We ran vdW-DF on the point defect Li_Sn in SnB₂O₃F₂ (P31m) (1 in 8) (remark: doubtful: it includes the strain energy of another functional's geometry) and found that its energy of substitution is 0.40 eV. We ran optB88-vdW on the point defect Mo_W in WFeCo₂ (P4/mmm) (1 in 8) (remark: doubtful: it includes the strain energy of another functional's geometry) and found that its energy of substitution is 0.14 eV. When the point defect Cd_Au in Co₂AuSi₄ (R3̄m) (1 in 4) is calculated with vdW-DF3-opt2 (remark: doubtful: it includes the strain energy of another functional's geometry), the energy of substitution is 0.45 eV. We ran r2SCAN meta-GGA on the point defect Al_Cd in Fr₂CdSe₂ (Ibam) (1 in 6) and found that its energy of substitution is 0.50 eV.